HSE06 gives O at an interstitial site in YAl₃N₄ (Cm, monoclinic) (an ordered alloy) a minimum O–Al interatomic distance in charge state +2 of 1.74 Å.